Computed values

compound	case	functional	calculated smallest direct gap [eV]
hafnium disulfide (HfS2)	atomically thin sheet, -2% uniaxial strain along a shortest lattice vector	HSEsol	2.722